| crystal | space group | system | theory | remark | result |
|---|---|---|---|---|---|
| beta-Si$_3$N$_4$ | No. 176 | complex formed by an O substitutional on N and a N vacancy, ground-state configuration in each charge state | HSE06 | the supercell may bias an open shell's anisotropy; not checked against measurements | slope of the formation energy with tensile biaxial strain in the (001) plane (charge -1, Fermi level at the valence band top) 143 meV/%; slope of the formation energy with tensile strain under uniaxial stress along [100] (charge -1, Fermi level at the valence band top, minimum over orientations) -11 meV/%; slope of the formation energy with tensile strain under uniaxial stress along [100] (charge -1, Fermi level at the valence band top, maximum over orientations) 129 meV/% |
| alpha-Al$_2$O$_3$ | - | complex formed by a Cl substitutional on O and an O vacancy, ground-state configuration in each charge state | HSE06 | the supercell may bias an open shell's anisotropy; not checked against measurements | slope of the formation energy with tensile biaxial strain in the (001) plane (charge 0) -346 meV/%; slope of the formation energy with tensile strain under uniaxial stress along [100] (charge 0, minimum over orientations) -147 meV/%; slope of the formation energy with tensile strain under uniaxial stress along [100] (charge 0, maximum over orientations) -81 meV/% |
| HfO$_2$ | No. 29 | C substitutional on O, ground-state configuration in each charge state | r2SCAN | the supercell may bias an open shell's anisotropy; not checked against measurements | slope of the formation energy with tensile biaxial strain in the (001) plane (charge +1, Fermi level at the valence band top) -291 meV/%; slope of the formation energy with tensile strain under uniaxial stress along [100] (charge +1, Fermi level at the valence band top) -137 meV/% |
| beta-Ga2O3 | C2/m | N on O's site next to a vacancy of O, in its lowest form at each charge | r2SCAN | the supercell may bias an open shell's anisotropy; not checked against measurements | slope of the formation energy with tensile biaxial strain in the (001) plane (charge +2, Fermi level at the valence band top) -87 meV/%; slope of the formation energy with tensile strain under uniaxial stress along [100] (charge +2, Fermi level at the valence band top) 0 meV/% |
| InGaZnO$_4$ | No. 10 | complex formed by Zn on the Ga site and Zn on the Ga site, cation-ordered supercell, global-minimum configuration found per charge state | HSEsol | the supercell may bias an open shell's anisotropy; not checked against measurements | slope of the formation energy with tensile biaxial strain in the (001) plane (charge 0) -66 meV/%; slope of the formation energy with tensile strain under uniaxial stress along [100] (charge 0) -18 meV/% |
| alpha-quartz SiO2 | P3221 | interstitial F next to interstitial H, in its lowest form at each charge | HSE06 | the supercell may bias an open shell's anisotropy; not checked against measurements | slope of the formation energy with tensile biaxial strain in the (001) plane (charge +1, Fermi level at the valence band top) 13 meV/%; slope of the formation energy with tensile strain under uniaxial stress along [100] (charge +1, Fermi level at the valence band top, minimum over orientations) -19 meV/%; slope of the formation energy with tensile strain under uniaxial stress along [100] (charge +1, Fermi level at the valence band top, maximum over orientations) 20 meV/% |
| HfZrO$_4$ | No. 7 | W substitutional on Hf, ordered phase of the alloy, minimum-energy defect configuration at each q | r2SCAN | the supercell may bias an open shell's anisotropy; not checked against measurements | slope of the formation energy with tensile biaxial strain in the (001) plane (charge +1, Fermi level at the valence band top) 71 meV/%; slope of the formation energy with tensile strain under uniaxial stress along [100] (charge +1, Fermi level at the valence band top) -1 meV/% |
| cubic In$_2$O$_3$ | - | complex formed by a N substitutional on O and a N substitutional on O, ground-state configuration in each charge state | DD-r²SCAN | the supercell may bias an open shell's anisotropy; not checked against measurements | slope of the formation energy with tensile biaxial strain in the (001) plane (charge +2, Fermi level at the valence band top, minimum over orientations) -147 meV/%; slope of the formation energy with tensile biaxial strain in the (001) plane (charge +2, Fermi level at the valence band top, maximum over orientations) 26 meV/%; slope of the formation energy with tensile strain under uniaxial stress along [110] (charge +2, Fermi level at the valence band top, minimum over orientations) -51 meV/%; slope of the formation energy with tensile strain under uniaxial stress along [110] (charge +2, Fermi level at the valence band top, maximum over orientations) 41 meV/% |